Calculated properties

When tetragonal RbKPbBr₄ (space group I4mm) is calculated with r²SCAN+rVV10 shifted to the HSE06 gap, the index of refraction at 589 nm for light polarized perpendicular to the c-axis is 2.04 and the refractive index along the c axis at 589 nm is 1.89.